Computed values

Q: What does hybrid DFT (HSE06) give for V_O with added H near the a-HfO$_{2}$/a-InGaZn$_{4}$O$_{7}$ interface (1.8 Å into the amorphous InGaZn4O7 from interface 1) (remark: one site in one model; a lower structure may be missing; the passivant doesn't stay bonded at the defect; binding against interstitial H probably comes from the glass's unlike sites, not an attraction; not checked against measurements)?
A: The E$_{b}$ (positive if bound) vs. interstitial H 5.8 Å into amorphous InGaZn$_{4}$O$_{7}$, E$_{F}$ at mid-gap of amorphous InGaZn$_{4}$O$_{7}$ is 0.34 eV.